Calculated properties

Calculations on Sr3Re2O9 [R-3m] with r²SCAN yield a resistivity × MFP, worst axis of 182 ×10⁻¹⁶ Ω m².
Calculations on La2CaSr [#160] with r²SCAN yield a resistivity × MFP, worst axis of 50.1 ×10⁻¹⁶ Ω m² and a current spin polarization of 29 %.
Calculations on Zn8Pd3 [#12] with r²SCAN yield a resistivity × MFP, worst axis of 17.3 ×10⁻¹⁶ Ω m².
With r²SCAN, we obtain for Ga4Fe3V9 [#6] a resistivity × MFP, worst axis of 35.4 ×10⁻¹⁶ Ω m² and a current spin polarization of -4 %.
Calculations on La6Au5Zn [Immm] with r²SCAN yield a resistivity × MFP, worst axis of 17.6 ×10⁻¹⁶ Ω m².
Calculations on Zn6Rh2Mn [#12] with r²SCAN yield a resistivity × MFP, worst axis of 24.7 ×10⁻¹⁶ Ω m².
With r²SCAN, we obtain for BaPd4Sn2 [I4/mcm] a resistivity × MFP, worst axis of 20.6 ×10⁻¹⁶ Ω m².
Calculations on SnPu3Li3S8 [#166] with r²SCAN yield a resistivity × MFP, worst axis of 709 ×10⁻¹⁶ Ω m² and a current spin polarization of 23 %.
With r²SCAN, we obtain for La3NiSn3 [C2/m] a resistivity × MFP, worst axis of 47.7 ×10⁻¹⁶ Ω m² and a current spin polarization of 26 %.
Calculations on PtPd3Sr2Si4 [#115] with r²SCAN yield a resistivity × MFP, worst axis of 37.7 ×10⁻¹⁶ Ω m².
With r²SCAN, we obtain for TiScB4 [#71] a resistivity × MFP, worst axis of 13.8 ×10⁻¹⁶ Ω m².
Calculations on Y2IrGa6 [C2/m] with r²SCAN yield a resistivity × MFP, worst axis of 23.9 ×10⁻¹⁶ Ω m².